First-principles data

[HSE06] interstitial hydrogen near the GeO2/Ge(111) heterointerface, amorphous GeO2 layer, 1.5 Å away from interface 1, bonded to 1 oxygen atom(s) when the charge is +1 and 1 when it is -1 (remark: one site in one model; the H stays a proton, with its electrons on the stack's own atoms; this method missed its lab check): (0/-1) charge transition level above the a-GeO2 VBM = 3.95 eV, (0/-1) charge transition level below the CBM of amorphous GeO2 = 1.23 eV